Simulation summary

- InGaZnO4 (IGZO) (P2/m), Zn vacancy (V(Zn)), Ga and Zn ordered in rows, charge +1, spin 1/2, about C1 symmetry, nucleus: Zn with 5 O at 1.95 to 2.21 Å, 2.87 Å from the atom with the most spin: DD-PBE0 on HSE06 geometries (remark: the state is in doubt; the isotropic part lacks core polarization) ⁶⁷Zn isotropic hyperfine interaction A_iso -0.39 MHz, axial hyperfine parameter b(⁶⁷Zn) (where A∥ = a + 2b) 1.58 MHz